Simulation summary

Crystal  Symmetry  System  Functional  avg. NN distance rNN [angstrom]  ⟨d⟩ from the Y site to its 6 NNs [angstrom]
CuHfS4Y  Imma  on the lattice of ScCuHfS4  r2SCAN meta-GGA  2.351  2.653